Crystal & System & Theory & Mean Bader charge of Si [e] & Mean Bader charge of Zr [e] & Mean Bader charge of Hf [e] & Mean Bader charge of O [e] \\
\hline
P21/c monoclinic phase of Hf$_{0.25}$Zr$_{0.75}$O$_{2}$ with Si dopants occupying 6.25% of cation sites & zero external stress, random alloy modelled by one Zr$_{23}$Hf$_{7}$Si$_{2}$O$_{64}$ SQS & r²SCAN+rVV10 & 3.29 & 2.68 & 2.73 & -1.36 \\